DFT results

## Cs2Se2 (#71)
PBEsol results
density: 3.80 g/cm³

## CsCl-type RhAl
r2SCAN results
density: 8.18 g/cm³
ΔE vs. competing phases: -177 meV per atom
cohesive energy per atom: 5.68 eV/atom
DOS at the Fermi level: 0.21 per eV per atom
experiment: density 8.1 g/cm³ (X-ray)

## BaPdB2O5 (#5)
r2SCAN results
density: 4.60 g/cm³
ΔE vs. competing phases: 85 meV per atom
cohesive energy per atom: 5.93 eV/atom

## BaLaBi (#139)
r2SCAN+rVV10 results
density: 6.81 g/cm³
ΔE vs. competing phases: 24 meV per atom
cohesive energy per atom: 3.96 eV/atom
DOS at the Fermi level: 0.87 per eV per atom

## La3AgGeSe7 (P63)
r2SCAN results
density: 6.03 g/cm³
ΔE vs. competing phases: -42 meV per atom
cohesive energy per atom: 4.64 eV/atom

## KNaPb2O3 (#1)
r2SCAN results
density: 6.18 g/cm³
cohesive energy per atom: 3.68 eV/atom

## UReB4 (Cmmm)
r2SCAN results
density: 12.55 g/cm³
ΔE vs. competing phases: -25 meV per atom
DOS at the Fermi level: 0.33 per eV per atom

## ZrGeO4 (#113)
PBE results
density: 5.53 g/cm³
ΔE vs. competing phases: 120 meV per atom
cohesive energy per atom: 6.13 eV/atom

## CsCu2S2 (#139)
r2SCAN+rVV10 results
density: 5.12 g/cm³
ΔE vs. competing phases: -21 meV per atom
cohesive energy per atom: 3.77 eV/atom
DOS at the Fermi level: 0.59 per eV per atom

## LiCl (#221)
r2SCAN+rVV10 results
density: 2.05 g/cm³
ΔE vs. competing phases: 306 meV per atom
cohesive energy per atom: 3.29 eV/atom
experiment: LiCl (Fm-3m): cohesive energy 3.4 eV per atom; LiCl (cubic, Fm-3m): density 2.07 g/cm³ (298 K)

## Th2Bi2AsSe (#99)
PBEsol results
density: 10.58 g/cm³
DOS at the Fermi level: 0.26 per eV per atom

## half-Heusler LiMgSb
r2SCAN results
density: 3.48 g/cm³
ΔE vs. competing phases: -85 meV per atom
cohesive energy per atom: 2.65 eV/atom

## 3R-CuScO2
r2SCAN results
density: 4.59 g/cm³
ΔE vs. competing phases: 10 meV per atom
cohesive energy per atom: 5.99 eV/atom

## LiRh6B4 (P-6m2)
r2SCAN results
density: 8.96 g/cm³
cohesive energy per atom: 5.63 eV/atom
DOS at the Fermi level: 0.519 per eV per atom

## TcRh2 (#63)
PBEsol results
density: 12.39 g/cm³
DOS at the Fermi level: 0.69 per eV per atom

## CaTeI (#14)
r2SCAN+rVV10 results
density: 4.98 g/cm³
ΔE vs. competing phases: 101 meV per atom
cohesive energy per atom: 3.52 eV/atom

## alpha-MoSi2
r2SCAN results
density: 6.30 g/cm³
cohesive energy per atom: 5.46 eV/atom
DOS at the Fermi level: 0.07 per eV per atom
experiment: density 6.2 g/cm³ (ceramic, true density)

## antifluorite Li2S (#225)
r2SCAN results
density: 1.66 g/cm³
ΔE vs. competing phases: -789 meV per atom
cohesive energy per atom: 3.55 eV/atom
experiment: density 1.66 g/cm³ (given as specific gravity), cohesive energy 3.59 eV per atom (heats of formation)

## ScZrSi4 (#38)
r2SCAN results
density: 4.11 g/cm³
ΔE vs. competing phases: 23 meV per atom
cohesive energy per atom: 5.33 eV/atom
DOS at the Fermi level: 0.25 per eV per atom

## Ga2Nb3Br9 (#12)
r2SCAN+rVV10 results
density: 4.89 g/cm³
ΔE vs. competing phases: 75 meV per atom
cohesive energy per atom: 3.75 eV/atom

## ZrBe2H (#187)
r2SCAN results
density: 4.47 g/cm³
ΔE vs. competing phases: 81 meV per atom
cohesive energy per atom: 4.22 eV/atom
DOS at the Fermi level: 0.28 per eV per atom

## Nb2CN (#194)
r2SCAN results
density: 7.85 g/cm³
cohesive energy per atom: 7.24 eV/atom
DOS at the Fermi level: 0.297 per eV per atom

## Zr2B2S (R-3m)
PBEsol results
density: 6.09 g/cm³
DOS at the Fermi level: 0.28 per eV per atom

## BeV2O6 (#5)
r2SCAN results
density: 2.74 g/cm³
ΔE vs. competing phases: -4 meV per atom
cohesive energy per atom: 5.95 eV/atom